Simulation summary

We ran r2SCAN on zinc at the coincidence-lattice interface between Mo(110) and the Si-terminated (111) face of cubic 3C-SiC (A = 0.84 nm² per solute, coincidence lattice of 6:5 surface meshes, azimuthal rotation 19.5°, SiC strained by 2.3% and 0.2%) (remark: not checked against measurements; an idealized interface, with no sites tried inside the SiC) and found that its solute binding energy at the most stable site relative to a substitutional site in bulk Mo, negative if bound is -0.11 eV. We ran harmonic transition-state theory on optB88-vdW//rev-vdW-DF2 on the reaction Si2H6* → SiH3SiH2* + H* on Ni/Si-terminated NiSi(111) precovered with 1.7 CH2CHCH2 per nm² (1.16 nm² cell) (remark: the same calculation in rev-vdW-DF2 missed its lab check on clean surfaces' barriers; an adsorbed state may be short-lived; it may split as it lands) and found that its log10 of the forward rate constant in s⁻¹ at 200 °C is 9.4, its log10 of the forward rate constant in s⁻¹ at 300 °C is 9.7 and its log10 of the forward rate constant in s⁻¹ at 400 °C is 9.9. We ran PBEsol on HSE06 geometries on the N-Ca pair (N_O–Ca_Hf) in monoclinic hafnium oxide (space group P21/c, #14) (charge 0, spin 1/2, on the O site with 3 Hf at a mean 2.08 Å, about C1 symmetry, nucleus: Ca with 6 O at 2.18 to 2.38 Å and 1 N at 2.43 Å, part of the defect, 2.43 Å from the atom with the most spin) and found that its ⁴³Ca nuclear quadrupole coupling constant is -3.67 MHz and its N↑ − N↓ in the atom's Voronoi cell is 0.031 electrons. We ran HISS on an interstitial O atom near the interface of Al2SiO5 with GaN(0001) (5.4 Å into the GaN from interface 2, the N face, (000-1), of GaN against Al2SiO5, bonded to 4 Ga at charge +2, bonded to 3 Ga at charge -2) (remark: one site in one model; one charge is only metastable; the same calculation in HSE06 missed its lab check) and found that its trap energy ET − EV for the 0/-1 transition, with respect to the GaN valence band is 4.15 eV. We ran r2SCAN on Li at an interstitial site (Li_i) in dinickel silicide (space group Pnma, #62) and found that its net Bader charge of lithium is 0.80 e, its magnetic moment on the Li atom is 0 μ_B, its Ω_rel is 13.5 Å^3, its minimum Li-Ni distance is 1.93 Å and its minimum Li-Si distance is 2.39 Å. When perovskite SrTiO3 with 1 Bi for Sr and 1 Na for Sr in 8 formula units (lowest arrangement found, stress-free, space group Pmm2, pseudocubic axes a ≤ b ≤ c, single domain at 0 K and fixed strain) is calculated with LDA (remark: the same calculation in r2SCAN+rVV10 missed its lab check; functionals disagree over twofold along one direction; functionals give different space groups; the cell is polar, so this may be a frozen ferroelectric's response; omits the quantum motion that keeps real SrTiO3 non-polar), the minimum principal static relative permittivity is 66.1, the intermediate principal value of the static permittivity tensor is 300 and the static relative permittivity εr (maximum principal value) is 560. We ran r2SCAN on HSE06 geometries on the Zn-N pair (Zn_Sn–N_O) in rutile tin dioxide (space group P42/mnm, #136) (0 charge state, S = 1/2, symmetry close to C1) and found that its net spin magnetization summed over all N sites is 0.67 electrons, its net spin magnetization summed over all O sites is 0.31 electrons, its net spin magnetization summed over all Sn sites is 0.00 electrons and its net spin magnetization summed over all Zn sites is 0.02 electrons. When an Au-for-Ge substitution (Au_Ge) in rutile germanium dioxide (M_tot = 1 μ_B at q = 0, M_tot = 2 μ_B at q = -1) is calculated with HSE06 + one-dimensional multiphonon theory (remark: other routes probably dominate; such values missed their lab check badly, and real capture can be far faster), the electron capture cross section by direct multiphonon emission at 300 K for the defect in charge state 0 is 9.9e-20 cm², the electron capture cross section by direct multiphonon emission at 150 K for the defect in charge state 0 is 1.5e-19 cm², the electron capture cross section by direct multiphonon emission at 450 K for the defect in charge state 0 is 7.4e-20 cm², the electron capture coefficient Cn at 300 K by direct multiphonon capture, initial charge state 0 is 2.2e-12 cm³/s and the thermal activation energy of σn near 300 K, electron capture at q = 0 is -0.02 eV.